DFT results

DFT-r2SCAN predicts that a Nb dopant on a Ti site in TiVRu [I4mm, #107] (1/9 substitution) has a cell parameter a of 3.014 angstrom, a lattice parameter c of 9.379 angstrom, an average distance from the dopant site to its 14 nearest neighbors of 2.841 angstrom and an atomic volume change ΔΩ/Ω_0 of 0.617 %.